rev-vdW-DF2//r2SCAN+rVV10 run on Al(100) slab, initially bare, with F surface coverage of 9.4 atoms per square nanometre, reaction 1/2 F2(g) → F(surface), 1.27 nm² slab cell (remark: r2SCAN+rVV10 missed its lab check; a rebuilt layer, which a real surface needn't reach) finished: mean ΔE_rxn from zero up to this coverage = -4.53 eV, mean differential reaction energy over the coverage step from 6.3 per nm² to this coverage = -4.55 eV
transition-state theory on HSE06-D3(BJ)//r2SCAN+rVV10 run on amorphous SiO2 surface with an OH density of 4.1 nm⁻², reaction O-[C3H9Si]* + Mo(NtBu)2(NMe2)2 → O-Mo(NtBu)2(NMe2)* + [C3H9Si]NMe2 (Mo(NtBu)2(NMe2)2 = bis(tert-butylimido)bis(dimethylamido)molybdenum) at a full inhibitor layer of (dimethylamino)trimethylsilane (bound by SiMe3(NMe2) + H* → SiC3H9* + C2H7N; 2.8 per nm²), less one molecule per cell,, lateral cell area 1.45 nm², under 10 Pa of gas (remark: not checked against measurements; an unconfirmed saddle; one patch of a glass that a learned potential made; the slab has a lower form; with estimated vibrations) finished: log₁₀ of the net reaction rate per surface site (s⁻¹) at 150 °C, side reactions ignored = -23.8, log₁₀ of the net reaction rate per surface site (s⁻¹) at 250 °C, side reactions ignored = -20.2, log₁₀ of the net reaction rate per surface site (s⁻¹) at 350 °C, side reactions ignored = -17.7
PBE0-D3(BJ)//ωB97X-D3(BJ) run on the gas-phase ion-pair formation e⁻ + Si(OH)3(OEt) → Si(OH)3⁻ + OEt⁺ (rearranged) + e⁻ (remark: not checked against measurements) finished: Eth (thermochemical, 0 K) = 10.19 eV
HSE06 run on missing O atom near the interface of amorphous ZrO2 with amorphous Al2O3, 2.0 Å from interface 2 in a-Al2O3, coordinated by 3 Al and 1 Zr (remark: one site in one model; includes a wider rearrangement of the stack; not converged with the cell's size; a lower structure may be missing; this method missed its lab check) finished: effective correlation energy U_eff at charge state +1 = -1.18 eV